When GaGeV8S16 in P-4m2 is calculated with r²SCAN, the Bader volume averaged over Ga sites is 12.8 Å3, the Bader volume averaged over Ge sites is 13.6 Å3, the Bader volume averaged over V sites is 9.3 Å3 and the Bader volume averaged over S sites is 22.6 Å3.
When Sr2HgO2Br2 in C2/m is calculated with r²SCAN, the avg. Bader charge (Sr) is 1.61 e, the avg. Bader charge (Hg) is 0.84 e, the avg. Bader charge (O) is -1.24 e and the avg. Bader charge (Br) is -0.79 e.